Relaxed structures from a DFT study of Mn in place of Ti paired with a vacancy of O at the head-to-tail 90° domain wall on (101) in tetragonal PbTiO3

They can include metastable forms and reference structures, such as a clean host or a free molecule. Learned potentials proposed many of the starting structures, and made any amorphous part.

The defect with the wall at one place (MnO155Pb52Ti51, net moment 5 μB), relaxed in r2SCAN+rVV10:
259
Lattice="5.7218 7.7498 0 -5.7218 7.7498 0 3.587 -0.0001 37.0891" pbc="T T T"
O -4.193 5.815 0.401
O 1.529 5.815 0.405
O -4.194 9.688 0.402
O 1.527 9.691 0.402
O -1.321 1.941 0.456
O -1.319 5.815 0.453
O -1.321 9.688 0.456
O -1.32 13.564 0.457
O 0.128 3.877 1.823
O 0.129 7.752 1.823
O 5.849 7.752 1.824
O 0.127 11.627 1.824
Ti -0.061 1.939 2.086
Ti -0.059 5.814 2.085
Ti -0.061 9.69 2.086
Ti -0.061 13.564 2.087
Pb 2.701 3.876 2.217
Pb -3.02 7.751 2.216
Pb 2.701 7.752 2.217
Pb 2.701 11.627 2.216
O 1.479 1.939 3.259
O -1.384 5.814 3.271
O 1.478 5.814 3.26
O 4.337 5.814 3.274
O -1.384 9.689 3.273
O 1.479 9.689 3.259
O 4.338 9.689 3.273
O 1.479 13.564 3.259
O 2.797 3.876 4.675
O -2.924 7.751 4.675
O 2.797 7.752 4.675
O 2.798 11.626 4.675
Ti -3.17 5.814 4.947
Ti 2.552 5.814 4.947
Ti -3.17 9.688 4.947
Ti 2.552 9.689 4.947
Pb -0.425 3.876 5.06
Pb -0.425 7.751 5.06
Pb 5.297 7.751 5.061
Pb -0.425 11.626 5.061
O 1.241 1.938 6.122
O -1.611 5.814 6.115
O 1.241 5.814 6.122
O 4.111 5.814 6.116
O -1.611 9.688 6.115
O 1.241 9.689 6.122
O 4.111 9.689 6.115
O 1.241 13.563 6.122
O -0.304 3.876 7.538
O -0.304 7.751 7.538
O 5.417 7.751 7.538
O -0.305 11.626 7.538
Ti -0.556 1.938 7.804
Ti -0.556 5.813 7.804
Ti -0.556 9.688 7.804
Ti -0.556 13.563 7.804
Pb 2.186 3.875 7.924
Pb -3.536 7.75 7.924
Pb 2.186 7.75 7.924
Pb 2.186 11.625 7.924
O 1.01 1.938 8.972
O -1.867 5.813 8.98
O 1.01 5.813 8.972
O 3.854 5.813 8.98
O -1.867 9.688 8.98
O 1.01 9.688 8.972
O 3.855 9.688 8.98
O 1.01 13.563 8.972
O 2.314 3.875 10.396
O -3.408 7.75 10.396
O 2.314 7.75 10.396
O 2.314 11.625 10.396
Ti 2.074 1.937 10.663
Ti 2.074 5.812 10.663
Ti 2.074 9.687 10.663
Ti 2.074 13.562 10.663
Pb -0.911 3.875 10.775
Pb -0.912 7.749 10.775
Pb 4.81 7.75 10.775
Pb -0.912 11.624 10.775
O 0.756 1.937 11.842
O -2.087 5.812 11.826
O 0.756 5.812 11.842
O 3.635 5.812 11.825
O -2.087 9.687 11.826
O 0.756 9.687 11.842
O 3.635 9.687 11.826
O 0.756 13.562 11.843
O -0.765 3.875 13.235
O -0.765 7.749 13.235
O 4.957 7.75 13.235
O -0.765 11.624 13.235
Ti -0.94 5.812 13.517
Ti 4.782 5.812 13.516
Ti -0.941 9.686 13.517
Ti 4.781 9.687 13.517
Pb 1.805 3.874 13.604
Pb -3.918 7.749 13.605
Pb 1.805 7.749 13.604
Pb 1.804 11.624 13.606
O 0.571 5.812 14.649
O 0.57 1.937 14.651
O -2.301 5.812 14.708
O 3.419 5.812 14.705
O -2.302 9.686 14.707
O 0.57 9.687 14.651
O 3.42 9.687 14.707
O 0.57 13.562 14.651
O 1.974 3.873 16.073
O -3.749 7.749 16.074
O 1.974 7.75 16.073
O 1.972 11.624 16.074
Ti 2.16 1.936 16.337
Ti 2.158 5.811 16.333
Ti 2.16 9.687 16.337
Ti 2.158 13.561 16.336
Pb -0.604 3.873 16.467
Pb -0.604 7.749 16.467
Pb 5.117 7.749 16.469
Pb -0.605 11.624 16.469
O 0.625 1.938 17.513
O -2.238 5.811 17.524
O 0.623 5.812 17.507
O 3.487 5.811 17.517
O -2.235 9.684 17.522
O 0.625 9.685 17.513
O 3.487 9.688 17.522
O 0.624 13.561 17.511
O -0.69 3.875 18.925
O -0.69 7.748 18.925
O 5.032 7.752 18.928
O -0.689 11.621 18.928
Ti -0.446 5.812 19.198
Ti 5.276 5.812 19.201
Ti -0.443 9.685 19.201
Ti 5.279 9.688 19.201
Pb 2.534 3.878 19.308
Pb -3.187 7.747 19.309
Pb 2.534 7.745 19.308
Pb 2.535 11.626 19.309
O 3.717 5.812 20.346
O 0.866 1.936 20.382
O -2.002 5.812 20.372
O 0.873 5.812 20.362
O -1.998 9.674 20.371
O 0.866 9.687 20.382
O 3.723 9.699 20.371
O 0.865 13.561 20.384
O 2.415 3.859 21.779
O -3.311 7.741 21.788
O 2.415 7.765 21.779
O 2.41 11.632 21.788
Ti 2.659 1.928 22.05
Ti 2.659 9.695 22.049
Ti 2.658 5.812 22.06
Ti 2.649 13.562 22.052
Pb -0.053 3.866 22.187
Pb 5.629 7.743 22.175
Pb -0.053 7.759 22.187
Pb -0.093 11.631 22.175
O 1.098 1.9 23.237
O -1.765 5.812 23.242
O 1.139 5.812 23.17
O 3.982 5.812 23.236
O 1.098 9.723 23.237
O 1.094 13.562 23.248
O -1.774 9.718 23.25
O 3.948 9.656 23.25
O 5.437 7.731 24.649
O -0.285 11.644 24.649
O -0.232 3.784 24.68
Mn -0.173 5.812 24.735
O -0.232 7.841 24.68
Ti 5.714 5.813 24.905
Ti 0.042 9.678 24.919
Ti 5.764 9.697 24.918
Pb 3.041 3.835 24.995
Pb 3.041 7.791 24.995
Pb -2.71 7.751 25.071
Pb 3.012 11.624 25.071
O 1.335 1.902 26.13
O 4.097 5.813 26.098
O 4.15 9.635 26.097
O -1.572 9.741 26.097
O 1.335 9.723 26.13
O 1.266 13.563 26.122
O -1.621 5.813 26.171
O 2.804 3.925 27.497
O 2.805 7.702 27.497
O -2.868 7.774 27.563
O 2.854 11.603 27.563
Ti 3.098 1.963 27.762
Ti 3.184 5.814 27.844
Ti 3.098 9.664 27.763
Ti 3.139 13.564 27.796
Pb 0.339 3.831 27.931
Pb 0.339 7.796 27.931
Pb 6.126 7.754 27.887
Pb 0.404 11.624 27.887
O 1.522 1.974 28.945
O 1.526 5.814 28.887
O -1.316 9.707 28.946
O 1.522 9.654 28.945
O 4.406 9.67 28.946
O -1.293 5.814 29.008
O 4.463 5.814 29.027
O 1.535 13.563 28.966
O 0.23 3.875 30.349
O 0.23 7.753 30.349
O 5.987 7.761 30.397
O 0.265 11.617 30.397
Ti 0.484 5.814 30.609
Ti 6.233 5.814 30.639
Ti 0.499 9.7 30.651
Ti 6.221 9.679 30.651
Pb 3.481 3.869 30.782
Pb -2.248 7.745 30.756
Pb 3.481 7.76 30.782
Pb 3.474 11.633 30.756
O 1.818 1.955 31.819
O -1.056 5.814 31.814
O 1.808 5.814 31.774
O 4.665 5.814 31.826
O -1.062 9.682 31.814
O 1.818 9.674 31.819
O 4.66 9.696 31.814
O 1.825 13.564 31.822
O 3.364 3.878 33.237
O -2.363 7.752 33.239
O 3.364 7.751 33.237
O 3.359 11.626 33.239
Ti 3.602 1.935 33.508
Ti 3.614 5.815 33.506
Ti 3.602 9.694 33.509
Ti 3.603 13.564 33.499
Pb 0.866 3.883 33.612
Pb 0.866 7.746 33.612
Pb 6.59 7.748 33.616
Pb 0.868 11.631 33.616
O 2.043 1.942 34.666
O -0.802 5.815 34.682
O 2.04 5.814 34.656
O 4.925 5.814 34.691
O -0.8 9.687 34.685
O 2.043 9.687 34.666
O 4.922 9.692 34.685
O 2.042 13.564 34.666
O 0.728 3.878 36.073
O 0.728 7.751 36.073
O 6.45 7.753 36.077
O 0.728 11.626 36.077
Pb 3.873 3.875 36.447
Ti 0.9 5.814 36.355
Ti 6.621 5.814 36.359
Pb -1.848 7.75 36.445
Pb 3.873 7.754 36.447
Ti 0.899 9.689 36.357
Ti 6.621 9.69 36.357
Pb 3.873 11.629 36.445

The defect with the wall at one place (MnO155Pb52Ti51, net moment 5 μB), relaxed in r2SCAN+rVV10:
259
Lattice="5.7218 7.7498 0 -5.7218 7.7498 0 2.1353 -0.0001 37.0891" pbc="T T T"
O 1.084 1.937 0.384
O -1.768 5.813 0.437
O 1.08 5.813 0.38
O 3.949 5.813 0.447
O -1.769 9.689 0.441
O 1.084 9.69 0.384
O 3.953 9.687 0.441
O 1.083 13.563 0.381
O -0.329 3.875 1.806
O -0.329 7.752 1.806
O 5.394 7.75 1.81
O -0.328 11.626 1.81
Ti -0.512 1.937 2.076
Ti -0.51 5.813 2.067
Ti -0.512 9.689 2.076
Ti -0.515 13.563 2.077
Pb 2.258 3.872 2.213
Pb -3.465 7.752 2.213
Pb 2.258 7.754 2.213
Pb 2.256 11.624 2.213
O -1.843 5.813 3.248
O 1.021 5.813 3.242
O 1.018 13.563 3.245
O 1.014 1.943 3.254
O 3.883 5.813 3.268
O -1.844 9.69 3.256
O 1.014 9.684 3.254
O 3.878 9.686 3.256
O 2.324 3.877 4.668
O 2.324 7.749 4.668
O -3.406 7.756 4.668
O 2.315 11.62 4.668
Ti -3.657 5.813 4.942
Ti 2.074 5.813 4.941
Pb -0.903 3.88 5.041
Pb -0.903 7.747 5.041
Ti -3.655 9.69 4.954
Ti 2.067 9.686 4.953
Pb 4.819 7.748 5.071
Pb -0.903 11.628 5.071
O 0.756 1.947 6.128
O -2.099 5.813 6.081
O 0.747 5.813 6.091
O 3.617 5.813 6.136
O -2.096 9.699 6.113
O 0.756 9.679 6.128
O 3.626 9.677 6.113
O 0.754 13.563 6.117
O -0.807 3.871 7.507
O -0.808 7.756 7.507
O 4.935 7.759 7.556
O -0.787 11.617 7.556
Ti -1.067 5.813 7.784
Ti 4.68 5.813 7.817
Ti -1.039 9.671 7.789
Ti 4.683 9.705 7.789
Pb 1.689 3.902 7.962
Pb -4.012 7.745 7.954
Pb 1.689 7.724 7.962
Pb 1.71 11.631 7.954
O 0.469 5.814 8.889
O 0.518 1.962 8.998
O -2.369 5.813 8.982
O 3.416 5.813 9.038
O -2.34 9.671 8.988
O 0.517 9.664 8.998
O 3.382 9.705 8.988
O 0.523 13.563 8.971
O -3.937 7.727 10.402
O 1.785 11.648 10.402
O 1.912 3.832 10.496
O 1.912 7.795 10.496
Mn 1.508 5.813 10.618
Ti 1.593 1.959 10.681
Pb 4.391 7.914 10.678
Ti 1.593 9.667 10.681
Pb -1.331 11.462 10.678
Ti 1.499 13.563 10.696
Pb -1.388 3.964 10.814
Pb -1.387 7.661 10.814
O -2.549 9.602 11.827
O 3.173 9.774 11.827
O 0.106 13.563 11.826
O 0.258 1.925 11.865
O -2.674 5.813 11.878
O 0.259 9.701 11.865
O 0.087 5.814 12.042
O 4.333 7.681 13.109
O -1.388 11.695 13.109
O -1.281 3.844 13.325
O -1.282 7.782 13.326
Ti -1.372 5.812 13.494
Ti -1.424 9.723 13.49
Ti 4.297 9.653 13.49
Pb 1.327 3.934 13.6
Ti 4.471 5.813 13.578
Pb 1.326 7.69 13.599
Pb -4.203 7.798 13.65
Pb 1.518 11.577 13.65
O 2.933 5.813 14.539
O 0.093 1.853 14.68
O -2.786 5.813 14.688
O -2.782 9.704 14.66
O 2.94 9.672 14.66
O 0.093 9.773 14.68
O 0.104 13.563 14.746
O 0.082 5.813 14.762
O 1.432 3.871 16.088
O -4.227 7.747 16.095
O 1.432 7.755 16.088
O 1.494 11.629 16.095
Ti 1.213 1.941 16.349
Ti 1.212 9.685 16.349
Ti 1.204 5.813 16.381
Ti 1.284 13.563 16.4
Pb -1.736 3.873 16.471
Pb -1.736 7.752 16.471
Pb 3.957 7.76 16.486
Pb -1.764 11.615 16.486
O -0.091 1.924 17.538
O -2.909 5.813 17.544
O 2.798 5.813 17.5
O -2.938 9.698 17.518
O -0.091 9.702 17.538
O 2.784 9.678 17.518
O -0.079 5.813 17.586
O -0.051 13.563 17.558
O 4.085 7.747 18.941
O -1.637 11.629 18.941
O -1.636 3.872 18.958
O -1.636 7.754 18.958
Ti -1.857 5.813 19.243
Ti 3.856 5.813 19.221
Ti -1.875 9.684 19.22
Ti 3.847 9.691 19.22
Pb 0.871 3.868 19.345
Pb 0.871 7.758 19.345
Pb 6.587 7.751 19.338
Pb 0.865 11.625 19.338
O 2.524 1.942 20.396
O -0.319 5.813 20.403
O 2.524 5.813 20.386
O 5.397 5.813 20.392
O -0.323 9.694 20.388
O 2.524 9.684 20.396
O 5.399 9.681 20.388
O 2.529 13.563 20.405
O 0.993 3.875 21.799
O 0.993 7.751 21.799
O 6.717 7.75 21.801
O 0.995 11.626 21.801
Ti 0.821 1.937 22.085
Ti 0.822 5.813 22.09
Ti 0.821 9.689 22.085
Ti 0.824 13.563 22.086
Pb 3.576 3.875 22.173
Pb -2.149 7.752 22.175
Pb 3.576 7.752 22.173
Pb 3.573 11.624 22.175
O 2.329 1.938 23.213
O 2.333 5.813 23.212
O 2.329 9.688 23.213
O 2.33 13.563 23.217
O -0.543 5.813 23.277
O 5.178 5.813 23.273
O -0.546 9.689 23.271
O 5.175 9.687 23.271
O 3.722 3.876 24.637
O -1.999 7.751 24.64
O 3.722 7.751 24.637
O 3.723 11.625 24.64
Ti -1.813 5.813 24.907
Ti 3.909 5.813 24.904
Ti -1.813 9.688 24.905
Ti 3.908 9.688 24.905
Pb 1.148 3.875 25.038
Pb 6.869 7.75 25.037
Pb 1.148 7.752 25.038
Pb 1.148 11.626 25.037
O 2.368 1.939 26.076
O -0.491 5.813 26.093
O 2.368 5.813 26.075
O 5.231 5.813 26.091
O -0.49 9.689 26.091
O 2.368 9.688 26.076
O 5.232 9.688 26.091
O 2.368 13.563 26.077
O 1.042 3.876 27.491
O 1.042 7.751 27.491
O 6.764 7.751 27.491
O 1.043 11.626 27.491
Ti 1.281 1.938 27.767
Ti 1.28 5.813 27.766
Ti 1.281 9.688 27.767
Ti 1.281 13.563 27.767
Pb 4.258 3.876 27.883
Pb -1.463 7.75 27.883
Pb 4.258 7.75 27.883
Pb 4.258 11.626 27.883
O 2.593 1.938 28.941
O -0.277 5.813 28.935
O 2.593 5.813 28.939
O 5.445 5.813 28.935
O -0.277 9.688 28.935
O 2.593 9.688 28.941
O 5.445 9.688 28.935
O 2.594 13.563 28.941
O 4.127 3.876 30.354
O -1.594 7.751 30.354
O 4.127 7.75 30.354
O 4.128 11.626 30.354
Ti -1.35 5.813 30.624
Ti 4.371 5.813 30.625
Ti -1.35 9.688 30.624
Ti 4.371 9.688 30.624
Pb 1.629 3.876 30.747
Pb 1.629 7.751 30.747
Pb 7.351 7.75 30.747
Pb 1.629 11.626 30.747
O 2.806 1.938 31.791
O -0.039 5.813 31.8
O 2.806 5.813 31.79
O 5.682 5.813 31.801
O -0.039 9.688 31.8
O 2.806 9.688 31.791
O 5.683 9.688 31.8
O 2.806 13.563 31.792
O 1.492 3.875 33.212
O 1.492 7.751 33.212
O 7.213 7.75 33.212
O 1.492 11.626 33.212
Ti 1.725 1.938 33.484
Ti 1.725 5.813 33.483
Ti 1.725 9.688 33.484
Ti 1.725 13.563 33.484
Pb 4.711 3.876 33.599
Pb -1.011 7.751 33.598
Pb 4.711 7.75 33.599
Pb 4.711 11.625 33.598
O 0.165 5.813 34.644
O 5.888 5.813 34.648
O 0.165 9.688 34.646
O 5.887 9.688 34.646
O 3.042 1.938 34.663
O 3.042 5.813 34.661
O 3.042 9.688 34.663
O 3.043 13.563 34.662
O 4.556 3.876 36.055
O -1.165 7.751 36.054
O 4.556 7.75 36.055
O 4.556 11.625 36.054
Ti -0.992 5.813 36.338
Ti 4.73 5.813 36.341
Ti -0.991 9.688 36.34
Ti 4.731 9.688 36.34
Pb 1.988 3.874 36.431
Pb 1.988 7.752 36.431
Pb 7.712 7.75 36.434
Pb 1.99 11.626 36.433

The defect with the wall at one place (MnO155Pb52Ti51, net moment 5 μB), relaxed in r2SCAN+rVV10:
259
Lattice="5.7218 7.7498 0 -5.7218 7.7498 0 3.587 -0.0001 37.0891" pbc="T T T"
O -4.157 5.814 0.4
O 1.565 5.814 0.399
O -4.158 9.689 0.399
O 1.564 9.689 0.399
O -1.284 1.939 0.455
O -1.284 5.814 0.455
O -1.284 9.689 0.455
O -1.284 13.564 0.454
O 0.163 3.878 1.822
O 0.163 7.753 1.822
O 5.885 7.753 1.822
O 0.163 11.627 1.822
Ti -0.027 1.941 2.084
Ti -0.028 5.816 2.084
Ti -0.027 9.69 2.083
Ti -0.027 13.565 2.083
Pb 2.735 3.879 2.216
Pb -2.987 7.754 2.216
Pb 2.735 7.754 2.216
Pb 2.735 11.629 2.216
O 1.511 1.941 3.257
O -1.351 5.816 3.271
O 1.511 5.816 3.257
O 4.372 5.816 3.271
O -1.35 9.691 3.271
O 1.511 9.69 3.257
O 4.371 9.69 3.271
O 1.511 13.566 3.256
O 2.823 3.879 4.674
O -2.899 7.754 4.674
O 2.823 7.753 4.674
O 2.823 11.628 4.674
Ti -3.148 5.816 4.946
Ti 2.573 5.816 4.947
Ti -3.148 9.691 4.947
Ti 2.573 9.691 4.947
Pb -0.404 3.879 5.061
Pb -0.404 7.754 5.061
Pb 5.318 7.754 5.06
Pb -0.404 11.629 5.06
O 1.262 1.942 6.121
O -1.59 5.816 6.114
O 1.262 5.816 6.121
O 4.131 5.816 6.114
O -1.59 9.691 6.114
O 1.262 9.691 6.121
O 4.131 9.691 6.114
O 1.262 13.566 6.12
O -0.294 3.879 7.539
O -0.294 7.754 7.539
O 5.428 7.754 7.539
O -0.293 11.629 7.539
Ti -0.549 1.941 7.807
Ti -0.55 5.816 7.806
Ti -0.55 9.692 7.807
Ti -0.55 13.566 7.806
Pb 2.192 3.879 7.926
Pb -3.529 7.755 7.924
Pb 2.192 7.754 7.926
Pb 2.192 11.628 7.924
O 1.015 1.942 8.973
O -1.864 5.816 8.979
O 1.014 5.817 8.974
O 3.86 5.817 8.982
O -1.862 9.693 8.981
O 1.015 9.69 8.973
O 3.86 9.691 8.981
O 1.016 13.566 8.97
O 2.31 3.879 10.399
O -3.411 7.755 10.397
O 2.31 7.753 10.399
O 2.311 11.627 10.397
Ti 2.069 1.941 10.667
Ti 2.069 5.816 10.667
Ti 2.069 9.691 10.667
Ti 2.072 13.566 10.661
Pb -0.914 3.874 10.775
Pb -0.915 7.757 10.775
Pb 4.808 7.751 10.779
Pb -0.914 11.63 10.779
O 0.748 1.941 11.844
O -2.09 5.816 11.82
O 0.75 5.816 11.846
O 3.627 5.816 11.83
O -2.096 9.692 11.83
O 0.748 9.691 11.844
O 3.626 9.69 11.83
O 0.751 13.566 11.838
O -0.777 3.875 13.236
O -0.777 7.755 13.236
O 4.945 7.752 13.239
O -0.776 11.628 13.239
Ti -0.948 5.814 13.509
Ti 4.771 5.815 13.524
Ti -0.948 9.692 13.521
Ti 4.774 9.687 13.521
Pb 1.801 3.879 13.605
Pb -3.915 7.746 13.602
Pb 1.801 7.748 13.605
Pb 1.807 11.631 13.602
O 0.564 13.565 14.641
O 0.556 1.942 14.658
O -2.317 5.814 14.682
O 0.559 5.815 14.66
O 3.408 5.814 14.713
O -2.312 9.7 14.713
O 0.556 9.687 14.658
O 3.41 9.68 14.713
O 1.955 3.882 16.07
O 1.957 7.744 16.071
O -3.773 7.766 16.061
O 1.948 11.611 16.061
Ti 2.132 1.948 16.328
Ti 2.12 5.812 16.333
Ti 2.131 9.677 16.328
Ti 2.125 13.562 16.335
Pb -0.642 3.885 16.459
Pb -0.643 7.737 16.46
Pb 5.128 7.766 16.474
Pb -0.595 11.608 16.475
O 0.595 1.975 17.518
O -2.247 5.812 17.515
O 0.595 5.812 17.529
O 3.444 5.81 17.531
O 0.595 9.649 17.518
O -2.289 9.65 17.541
O 3.432 9.726 17.541
O 0.642 13.564 17.464
O -0.799 3.894 18.92
O -0.799 7.728 18.921
O 4.971 7.842 18.95
Mn 5.024 5.811 19.011
O -0.748 11.53 18.951
Ti -0.531 5.81 19.186
Ti -0.482 9.693 19.199
Ti 5.24 9.679 19.199
Pb 2.49 3.873 19.345
Pb 2.49 7.747 19.346
Pb -3.203 7.789 19.265
Pb 2.518 11.578 19.263
O 0.815 1.972 20.407
O -2.14 5.81 20.375
O 0.746 5.81 20.4
O -2.087 9.631 20.377
O 0.816 9.648 20.406
O 3.635 9.74 20.376
O 3.586 5.808 20.45
O 2.338 3.848 21.842
O -3.435 7.697 21.773
O 2.339 7.77 21.841
O 2.288 11.671 21.774
Ti 2.583 1.908 22.04
Ti 2.584 9.71 22.04
Ti 2.626 5.809 22.074
Ti 2.669 13.559 22.12
Pb -0.11 3.869 22.167
Pb -0.11 7.749 22.167
Pb 5.544 7.793 22.209
Pb -0.177 11.576 22.207
O 1.008 1.899 23.221
O 1.022 5.81 23.243
O -1.831 9.663 23.224
O 1.009 9.72 23.221
O 3.891 9.705 23.224
O 1.01 13.56 23.16
O -1.774 5.81 23.305
O 3.914 5.809 23.287
O 5.443 7.748 24.626
O -0.278 11.62 24.625
O -0.24 3.862 24.676
O -0.24 7.756 24.676
Ti 0.01 5.81 24.918
Ti 5.703 5.809 24.883
Ti -0.002 9.674 24.929
Ti 5.72 9.695 24.93
Pb 2.969 3.878 25.036
Pb 2.969 7.74 25.037
Pb -2.745 7.755 25.063
Pb 2.977 11.614 25.064
O 1.304 13.559 26.048
O 1.314 1.917 26.097
O -1.556 5.81 26.104
O 1.321 5.81 26.101
O 4.166 5.809 26.092
O -1.562 9.692 26.093
O 1.315 9.702 26.097
O 4.16 9.677 26.093
O 2.866 3.872 27.521
O -2.85 7.746 27.518
O 2.866 7.748 27.52
O 2.872 11.624 27.519
Ti 3.129 1.939 27.788
Ti 3.13 5.81 27.778
Ti 3.129 9.681 27.788
Ti 3.141 13.56 27.786
Pb 0.388 3.877 27.904
Pb 0.388 7.744 27.904
Pb 6.107 7.742 27.9
Pb 0.385 11.629 27.901
O 1.563 1.933 28.948
O 1.563 5.81 28.949
O 1.563 9.688 28.948
O 1.561 13.56 28.939
O -1.279 5.811 28.968
O 4.437 5.811 28.958
O -1.283 9.688 28.961
O 4.439 9.683 28.961
O 0.277 3.873 30.378
O 0.277 7.75 30.378
O 5.997 7.747 30.373
O 0.275 11.625 30.373
Ti 0.533 5.811 30.644
Ti 6.254 5.812 30.64
Ti 0.532 9.687 30.643
Ti 6.254 9.686 30.643
Pb 3.512 3.876 30.761
Pb 3.512 7.747 30.761
Pb -2.209 7.751 30.765
Pb 3.513 11.623 30.765
O 1.846 1.935 31.815
O -1.03 5.812 31.813
O 1.848 5.812 31.816
O 4.692 5.811 31.81
O -1.031 9.688 31.811
O 1.847 9.689 31.815
O 4.69 9.685 31.811
O 1.848 13.562 31.811
O 3.396 3.875 33.236
O -2.325 7.75 33.236
O 3.396 7.75 33.236
O 3.397 11.625 33.236
Ti 3.64 1.939 33.504
Ti 3.639 5.813 33.503
Ti 3.64 9.687 33.503
Ti 3.641 13.563 33.504
Pb 0.903 3.876 33.614
Pb 0.903 7.751 33.614
Pb 6.625 7.751 33.614
Pb 0.903 11.626 33.614
O 2.08 1.938 34.664
O -0.762 5.813 34.682
O 2.079 5.813 34.664
O 4.959 5.813 34.68
O -0.762 9.688 34.681
O 2.079 9.688 34.664
O 4.959 9.687 34.681
O 2.079 13.563 34.663
O 0.764 3.876 36.074
O 0.764 7.751 36.074
O 6.486 7.751 36.074
O 0.764 11.626 36.074
Pb 3.913 3.878 36.444
Ti 0.937 5.814 36.355
Ti 6.659 5.814 36.355
Pb -1.809 7.753 36.444
Pb 3.913 7.752 36.443
Ti 0.937 9.689 36.355
Ti 6.659 9.689 36.355
Pb 3.913 11.627 36.444
